Computed values

PBEsol ΔSCF on r2SCAN+rVV10 geometries gives an Al atom (in C2H6Al; bonded to 2 C, and to 2 O of the surface) of the adsorbed product of the step O-SiMe3* + AlMe3 → O-AlMe2* + SiMe4 (earlier: SiMe3(NMe2) binds at O-H and loses NMe2 as HNMe2) on surface-hydroxylated (0001) α-Al₂O₃ (areal density of bridging OH = 15.3 nm⁻²) (coverage 0.73 × 10¹⁴ cm⁻²) (remark: not checked against measurements; the product may have lower forms) a binding-energy shift ΔEB of the Al 2p3/2 level relative to Al with 3 C neighbors in gaseous Me3Al of -2.19 eV.
PBEsol ΔSCF on r2SCAN+rVV10 geometries predicts that an Al atom (in C2H6Al; bonded to 2 C, and to 2 Ru of the surface) of reacted AlHMe2 (split into C2H6Al (on Ru) and H (on Ru)) on clean RuAl(110) slab (coverage 1.00 × 10¹⁴ cm⁻²) (remark: not checked against measurements; other products may be lower) has a core-level Al 2p3/2 binding-energy shift (relative to Al bonded to H and 2 C in gaseous AlHMe2, after adding the adsorbate-free surface's work function) of -2.32 eV.
r2SCAN ΔSCF on r2SCAN+rVV10 geometries predicts that a surface Al atom (bonded to 6 Ni and 4 Al, and to Br of the adsorbate; 0.1 Å above the adsorbate-free surface's top heavy atom; one of 4 alike) beside intact adsorbed TiBr4 on clean NiAl(110) slab (coverage 1.08 × 10¹⁴ cm⁻²) (remark: its lab check passed, but had no case like this) has a binding energy offset of the aluminum 2p3/2 photoemission peak from the substrate's own peak of 0.34 eV, an initial-state part of BE(Al 2p3/2) − BE(substrate Al 2p3/2) of 0.49 eV and a final-state relaxation term in BE(Al 2p3/2) − BE(substrate Al 2p3/2) of -0.15 eV.
HSE06 ΔSCF on r2SCAN+rVV10 geometries predicts that an Al atom (in C2H6Al; bonded to 2 C, and to 2 F of the surface) of reacted AlMe2Cl (split into C2H6Al (on Al and F) and Cl (on Al)) on AlN(0001), with three F for every four top Al atoms (coverage 1.00 per nm²) (remark: not checked against measurements; the slab has an unscreened polarization field; other products may be lower) has an Al 2p3/2 binding energy shift relative to Al bonded to 2 C and Cl in gas-phase AlMe2Cl of 1.08 eV.